{"compound": "zinc-blende SiC", "system": "Y_Si, defect charge -1, concentration 1e20 cm⁻³, carrier-phonon scattering not included", "method": "PBEsol (partly with r2SCAN force constants) + T-matrix and Boltzmann transport", "remark": "the same calculation in r2SCAN missed its lab check on dopants that give free carriers; the defect's scattering is probably a little low; may not be converged in the phonon mesh; from a small supercell, whose images affect the defect strongly", "lattice contribution to the thermal conductivity at 200 K [W/mK]": 246, "lattice contribution to the thermal conductivity at 400 K [W/mK]": 149, "lattice contribution to the thermal conductivity at 600 K [W/mK]": 108}